Simulation summary

| formula | system | method | remark | result |
|---|---|---|---|---|
| isolated neutral Ti–Se atom pair | lowest electronic state found, relative to the separate atoms | scalar-relativistic LDA | not checked against measurements | interaction energy ΔE_int at 0.6 Å 707.0 eV; interaction energy ΔE_int at 0.7 Å 428.9 eV; interaction energy ΔE_int at 0.8 Å 271.4 eV; interaction energy ΔE_int at 0.9 Å 172.6 eV; interaction energy ΔE_int at 1 Å 109.3 eV; interaction energy ΔE_int at 1.1 Å 68.61 eV |
| isolated neutral Li–Ba atom pair | lowest electronic state found, relative to the separate atoms | scalar-relativistic r²SCAN | not checked against measurements | interaction energy ΔE_int at 0.1 Å 11098.0 eV; interaction energy ΔE_int at 0.125 Å 7682.5 eV; interaction energy ΔE_int at 0.15 Å 5622.6 eV; interaction energy ΔE_int at 0.2 Å 3319.0 eV; interaction energy ΔE_int at 0.25 Å 2093.0 eV; interaction energy ΔE_int at 0.3 Å 1388.4 eV |
| isolated neutral Y–Ta atom pair | lowest electronic state found, relative to the separate atoms | scalar-relativistic PBE0 | not checked against measurements; lacks spin-orbit coupling, which matters here | interaction energy ΔE_int at 1.1 Å 138.9 eV; interaction energy ΔE_int at 1.2 Å 88.32 eV; interaction energy ΔE_int at 1.3 Å 56.33 eV; interaction energy ΔE_int at 1.4 Å 35.11 eV; interaction energy ΔE_int at 1.5 Å 21.22 eV; interaction energy ΔE_int at 1.6 Å 12.26 eV |
| an isolated pair of neutral As and Pt atoms | lowest electronic state found, relative to the separate atoms | scalar-relativistic Hartree-Fock | not checked against measurements; lacks spin-orbit coupling, which matters here | interaction energy ΔE_int at 1.8 Å 3.246 eV; interaction energy ΔE_int at 2 Å 0.519 eV |
| an isolated pair of neutral As and Os atoms | lowest electronic state found, relative to the separate atoms | scalar-relativistic Hartree-Fock | not checked against measurements; lacks spin-orbit coupling, which matters here | interaction energy ΔE_int at 1 Å 197.7 eV; interaction energy ΔE_int at 1.1 Å 126.5 eV; interaction energy ΔE_int at 1.2 Å 80.83 eV; interaction energy ΔE_int at 1.3 Å 51.88 eV; interaction energy ΔE_int at 1.4 Å 33.00 eV; interaction energy ΔE_int at 1.5 Å 20.47 eV |
| isolated neutral Ge–Mo atom pair | lowest electronic state found, relative to the separate atoms | scalar-relativistic ωB97M-V | not checked against measurements | interaction energy ΔE_int at 2.2 Å -1.269 eV |
| isolated neutral He–Pb atom pair | lowest electronic state found, relative to the separate atoms | scalar-relativistic LDA | not checked against measurements; lacks spin-orbit coupling, which matters here | interaction energy ΔE_int at 2 Å 0.199 eV; interaction energy ΔE_int at 2.2 Å -0.008 eV; interaction energy ΔE_int at 2.4 Å -0.075 eV; interaction energy ΔE_int at 2.6 Å -0.084 eV |
| an isolated pair of neutral Cl and Cd atoms | lowest electronic state found, relative to the separate atoms | scalar-relativistic CCSD(T) | not checked against measurements | interaction energy ΔE_int at 0.8 Å 310.9 eV; interaction energy ΔE_int at 0.9 Å 189.9 eV; interaction energy ΔE_int at 1 Å 120.3 eV; interaction energy ΔE_int at 1.1 Å 78.52 eV; interaction energy ΔE_int at 1.2 Å 51.96 eV; interaction energy ΔE_int at 1.3 Å 34.33 eV |
| neutral O atom interacting with a second neutral O atom in vacuum | lowest electronic state found, relative to the separate atoms | scalar-relativistic PBE0 | not checked against measurements | interaction energy ΔE_int at 0.8 Å 13.80 eV; interaction energy ΔE_int at 0.9 Å 2.501 eV; interaction energy ΔE_int at 1 Å -2.814 eV; interaction energy ΔE_int at 1.1 Å -4.941 eV |
| an isolated pair of neutral Sn and Pt atoms | lowest electronic state found, relative to the separate atoms | scalar-relativistic CCSD(T) | not checked against measurements; lacks spin-orbit coupling, which matters here | interaction energy ΔE_int at 1.1 Å 202.4 eV; interaction energy ΔE_int at 1.2 Å 130.7 eV; interaction energy ΔE_int at 1.3 Å 84.35 eV; interaction energy ΔE_int at 1.4 Å 53.18 eV; interaction energy ΔE_int at 1.5 Å 32.16 eV; interaction energy ΔE_int at 1.6 Å 18.46 eV |
| isolated neutral B–Cs atom pair | lowest electronic state found, relative to the separate atoms | scalar-relativistic PBE0 | not checked against measurements | interaction energy ΔE_int at 0.2 Å 5257.7 eV; interaction energy ΔE_int at 0.25 Å 3273.2 eV; interaction energy ΔE_int at 0.3 Å 2161.2 eV; interaction energy ΔE_int at 0.35 Å 1508.2 eV; interaction energy ΔE_int at 0.4 Å 1097.5 eV; interaction energy ΔE_int at 0.5 Å 618.6 eV |
| isolated neutral C–N atom pair | lowest electronic state found, relative to the separate atoms | scalar-relativistic r²SCAN | not checked against measurements | interaction energy ΔE_int at 0.05 Å 8780.5 eV; interaction energy ΔE_int at 0.07 Å 5634.4 eV; interaction energy ΔE_int at 0.1 Å 3400.0 eV; interaction energy ΔE_int at 0.125 Å 2409.9 eV; interaction energy ΔE_int at 0.15 Å 1777.4 eV; interaction energy ΔE_int at 0.2 Å 1043.6 eV |